Bi-doped anatase TiO2 with 2 Bi substituting for Ti and 1 oxygen vacancy per 16 formula units (lowest-energy configuration found, relaxed to zero stress, space group P-1, parent anatase axes with a ≤ b) was studied in DFT-PBEsol (remark: the same calculation in r2SCAN+rVV10 missed its lab check; the anatase cell is partly reconstructed), where its a-axis soft-mode frequency equals 244 cm⁻¹, its ω_soft (E ∥ b) equals 219 cm⁻¹, its frequency of the soft mode polarized along c equals 26 cm⁻¹, its ratio of the soft-mode dielectric strength to the ionic permittivity along a equals 0.17, its fractional soft-mode contribution to ε_ion along b equals 0.17 and its soft-mode fraction of the ionic dielectric tensor component ε_ion,cc equals 0.12. Within r2SCAN on r2SCAN+rVV10 geometries, a Si atom (in C5H15N2Si; bonded to 2 N and C, and to N of the surface) of the adsorbed product of the step N-H* + SiMe2(NMe2)2 → N-SiMe(NMe2)2* + CH4 on β-Si3N4(0001) with 6.0 NH2 and 6.0 NH per nm² (coverage 0.67 per nm²) (remark: the product may have lower forms) is found to have a Bader effective charge of silicon in the ground state of 3.01 e, a final-state partial charge on Si from Bader analysis, including the charge of the core hole of 2.78 e and a screening electrons gained by the adsorbate with the core hole (Bader count, which overstates charge transfer) of 0.31. Within DFT-r2SCAN, Mg substituting for Ru in amorphous Ru37Ta37N26 (average over sites) (remark: not checked against measurements; a learned potential made the glass; only 1 site gave a value; sites were chosen for an easy hop of the host's atom) is found to have a dopant–vacancy pair binding energy, adjacent Ru vacancy, positive if attractive of 0.21 eV. MeCN adsorbed on α-cristobalite SiO2(101) with 4.9 single silanols per nm² (associative (non-dissociative) adsorption at 0.61 nm⁻²) was studied in RPBE-D3//r2SCAN+rVV10 (remark: the same calculation in r2SCAN+rVV10 missed its lab check), where its adsorbate binding energy E_b (more negative = stronger binding) equals -0.59 eV. IrLu3 (Pnma, orthorhombic) (at the r2SCAN equilibrium geometry, lattice constants ordered c < a < b) was studied in DFT-r2SCAN, where its ballistic-limit conductance per cross-sectional area, current crossing the (001) plane equals 0.281 ×10¹⁵ S/m², its ballistic-limit conductance per cross-sectional area, current crossing the (100) plane equals 0.259 ×10¹⁵ S/m², its ballistic-limit conductance per cross-sectional area, current crossing the (010) plane equals 0.277 ×10¹⁵ S/m², its ballistic-limit conductance per cross-sectional area, current crossing the (110) plane equals 0.268 ×10¹⁵ S/m², its ballistic-limit conductance per cross-sectional area, current crossing the (101) plane equals 0.266 ×10¹⁵ S/m² and its ballistic-limit conductance per cross-sectional area, current crossing the (011) plane equals 0.282 ×10¹⁵ S/m². one Mo atom on free-standing monolayer 1H-MoS2 with one S vacancy in the upper face, at 6% biaxial tension was studied in r2SCAN+rVV10 (remark: this method missed its lab check), where its binding strength at the deepest site, measured from the isolated atom (positive if bound) equals 4.67 eV, its ΔE_TS for atom permeation, referenced to the gas-phase atom equals -3.54 eV, its formation energy at the most stable site, referenced to bulk Mo equals 1.33 eV, its energy at the through-sheet saddle point with respect to bulk molybdenum equals 2.45 eV, its energy relative to an adatom on the pristine sheet at its deepest site equals -2.61 eV and its saddle-point energy for permeation through the sheet, relative to an adatom on the pristine sheet equals -1.48 eV. Within PBEsol on rescaled r2SCAN geometries, an unsupported 0.41-nm-thick nanosheet with (11-20) faces, made of osmium (Os) (P63/mmc, hexagonal) (3 ML thick) (remark: this method missed its lab check on elements' work functions) is found to have a work function Φ of 4.84 eV. the reaction 4 Ir(acac)3(g) + 5 SiHCl3(g) + 23 H2(g) → Ir4Si5(s) + 12 CH3CHCH2(g) + 12 CH2CO(g) + 15 HCl(g) + 12 H2O(g) (acac: acetylacetonate) was studied in RPBE//rev-vdW-DF2 (remark: this method missed its lab check, putting depositions too far uphill), where its electronic energy change of the reaction, ΔE equals 7.84 eV, its Δ_rG at 200 °C, p_i = 1 bar for every gas equals -9.76 eV, its Δ_rG at 300 °C, p_i = 1 bar for every gas equals -13.59 eV and its Δ_rG at 400 °C, p_i = 1 bar for every gas equals -17.32 eV. the IrAl(110) slab with one Ru atom substituted at the Ir site 4.4 Å below its Al/Ir-terminated surface was studied in RPBE on rescaled rev-vdW-DF2 geometries (remark: the same calculation in rev-vdW-DF2 missed its lab check on pure metals), where its formation energy of substitutional Ru on the Ir site (referenced to the elemental solids) equals 0.15 eV. One Xe atom in OSG (SiCOH) with one methyl group per Si atom (modeled as Si22C22O33H66) (lowest-energy site in one cell, centered 1.34 Å from the nearest atom of the pristine glass, shortest contact Xe–H 3.19 Å) was studied in r2SCAN+rVV10 (remark: not checked against measurements; the glass is a bond-switching model), where its ΔE_sol (free gas → dissolved state, negative if exothermic) equals -0.18 eV and its zero-point energy correction to the solution energy equals 0.01 eV. Within r2SCAN on r2SCAN+rVV10 geometries, a Si atom (in C3H9Si; bonded to 3 C, and to Ge of the surface) of reacted SiMe3Cl (split into C3H9Si (on Ge) and Cl (on Si)) on bare Si0.5Ge0.5(100), with buckled dimers (p(2×2)) (coverage 0.82 per nm²) (remark: one random arrangement of the alloy; other products may be lower) is found to have a Bader effective charge of silicon in the ground state of 2.40 e, a final-state partial charge on Si from Bader analysis, including the charge of the core hole of 1.27 e and a screening electrons gained by the adsorbate with the core hole (Bader count, which overstates charge transfer) of 0.79. MoO2Cl2* → MoOCl2* + O* on Mo(110) precovered with 10.7 H/nm² (slab cell with a surface area of 1.12 nm²) was studied in harmonic transition-state theory on rev-vdW-DF2 (remark: this method missed its lab check on clean surfaces' barriers; the layer rearranges into a higher form than its reference, and a lower one may exist; may be too fast, as any rise to the separated fragments isn't counted), where its log10 of the reactive sticking coefficient at 300 °C, neglecting site blocking by the layer equals 0.0. Within ωB97X-D3(BJ), gaseous SiF2(NEt2)⁺ (singlet, cation of: (diethylamido)difluorosilicon) is found to have a center-to-ligand Si-F separation of 1.543 Å, a Si–N separation of 1.613 Å, a F–Si–F interatomic angle of 114 degrees and a bond angle ∠(F–Si–N) of 123 degrees. cyclo[C(CH(CH3)2)CHCC(CH3)(O)CHCH](ads) + O(ads) → cyclo[C(CH(CH2)(CH3))CHCC(CH3)(O)CHCH](ads) + OH(ads) on Ru(10-15) was studied in r2SCAN+rVV10//rev-vdW-DF2 (remark: not checked against measurements), where its reaction energy at infinite separation of the adsorbed species equals 0.01 eV. Si-N bond breaking by H2O (H2SO4-assisted, aqueous, Si3N4 cluster model Si(NH2)3-N(SiH3)2) (reactants plus 3 explicit H2O, preformed etchant complex conc. 1 M, associative mechanism) was studied in PBE0-D3(BJ)/SMD//B3LYP-D4 (remark: this method missed its lab check; the change with temperature is unreliable; probably overstates the barrier, as another protonated group would leave first; ωB97M-V's Si-N barriers are far below those from measured etch rates), where its log10 of the per-bond transition state theory rate in s⁻¹ at 80 °C with 1 M preformed etchant complex equals 0.6 and its log10 of the per-bond transition state theory rate in s⁻¹ at 160 °C with 1 M preformed etchant complex equals 2.9. A Zn atom (with a share of the trapped electrons; neighbours O at 2.01, 2.01 and 2.01 Å; nearest metal In at 2.57 Å; 4.3 Å from the defect) at interstitial H (charge -1; as a hydroxyl; nearest metals Ga at 2.4 Å, In at 2.4 Å, Zn at 2.4 Å, In at 2.7 Å and Ga at 3.4 Å) in amorphous InGaZnO4 quenched at 3 K/ps was studied in DFT-r2SCAN (remark: such values missed their lab check; a learned potential made the glass; metals trap two of the electrons, and in HSE06 such forms are almost never as stable as charge +1; includes a lasting rearrangement of the glass), where its electric quadrupole interaction constant C_Q(⁶⁷Zn) equals 7.7 MHz and its EFG tensor asymmetry equals 0.25. A Cl atom (in ClH2Si; bonded to Si, and to Al of the surface) of reacted SiH2Cl2 (split into ClH2Si (on Al and N) and Cl (on Al)) on bare AlN(10-10) surface (at a coverage of 1.08/nm²) was studied in r2SCAN on r2SCAN+rVV10 geometries (remark: other products may be lower), where its Bader effective charge of chlorine in the ground state equals -0.81 e, its final-state partial charge on Cl from Bader analysis, including the charge of the core hole equals -0.05 e and its screening electrons gained by the adsorbate with the core hole (Bader count, which overstates charge transfer) equals 0.18. Within r2SCAN+rVV10, one Sb atom on free-standing monolayer GaS with one S vacancy in the upper face (where it lands from above, in a periodic sheet of 63 atoms) is found to have an E_HOMO − E_vac (atom side) of -6.18 eV and a LUMO level, with the atom-side vacuum level as zero of -5.62 eV. Within DFT-HSE06, a-In-Ga-O (In:Ga = 3:1) containing an O_i defect (at a site where it rests at charge 0 as a peroxide ion, with O bonded to Ga at 2.03 Å, Ga at 2.03 Å, In at 2.22 Å, and O bonded to In at 2.25 Å, In at 2.29 Å) (remark: a learned potential made the glass; not checked against measurements, and a related check on crystals missed; the RPA puts such levels lower in energy; one site in one model) is found to have a transition level (0/2-) below E_c of 0.80 eV. the gas-phase dissociation Rh(dmae)2 → Rh(dmae) + dmae (dmae: 2-dimethylaminoethoxo) was studied in PBE0-D3(BJ)//ωB97X-D3(BJ) (remark: not checked against measurements; a ground state's spin is unsure), where its bond strength (BDE, 0 K) equals 4.67 eV. Within RPBE ΔSCF on r2SCAN+rVV10 geometries, a C atom (in CH3Zn; bonded to 3 H and Zn) of reacted ZnMe2 (split into CH3Zn (on Ru) and CH3 (on Al and Ru)) on bare RuAl(110) surface (at a coverage of 1.00/nm²) (remark: not checked against measurements; other products may be lower) is found to have a core-level C 1s binding-energy shift (relative to C bonded to 3 H and Zn in gaseous ZnMe2, after adding the adsorbate-free surface's work function) of -1.90 eV. the product complex of the gas-phase reaction MoOF4 + Si(NH2)4 → MoO(NH2)F3 + SiF(NH2)3 (singlet; second reactant: a molecular model of an amino group; surface modeled: silicon nitride) was studied in ωB97X-D3(BJ), where its ΔS(298 K, 1 bar) relative to separated reactants equals -158.1 J/(mol K), its d(Mo–N) of the additional bond between the reactants equals 2.48 Å, its Mo-N MBO (additional reactant–reactant bond) equals 0.37 and its overall charge on the first reactant's atoms by Hirshfeld (stockholder) partitioning equals -0.32 e. Within HSE06 on r2SCAN+rVV10 geometries, WS2 (4 layers, AbA/BaB/AcA/CaC polytype) (stacking sequence read from the bottom up, capital letters denote anions) (remark: not checked against measurements) is found to have a computed band gap of 1.73 eV. The initial uptake of MoOF4 with no inhibitor on amorphous MoO3 with 4.1 OH per nm² (a model of molybdenum's native oxide) versus amorphous SiO2 with 4.1 OH per nm² (precursor at 10 Pa) was studied in transition-state theory on r2SCAN+rVV10 (no better than guessing on published processes) (remark: this method missed its lab check on sticking probabilities; first steps on ideal surfaces, not a film's selectivity; one patch of a glass that a learned potential made; the slab has a lower form; this approach missed its lab check on selectivity; uptake on oxidised Mo is rough), where its log₁₀ of the uptake-rate ratio of oxidized Mo to SiO2 at 250 °C equals -2.7, its log₁₀ of the uptake-rate ratio of oxidized Mo to SiO2 at 400 °C equals -1.8 and its log₁₀ of the uptake-rate ratio of oxidized Mo to SiO2 at 550 °C equals -1.1.